First-principles data

Q: What does DFT (r2SCAN) give for H at the Σ11 (113)[1-10] symmetric tilt grain boundary in fcc Cu (one solute atom per 0.85 nm²) (remark: this method missed its lab check)?
A: The E_seg,min (from a bulk Cu interstitial site, negative if bound) is -0.11 eV.